O3 Pr1 V1 in Pnma, No. 62 was studied in r2SCAN (remark: 4f moments left out), where its net magnetization after relaxing the spin orientations equals 0.00 T and its net magnetic moment per magnetic atom with unconstrained spin directions equals 0.00 Bohr magnetons.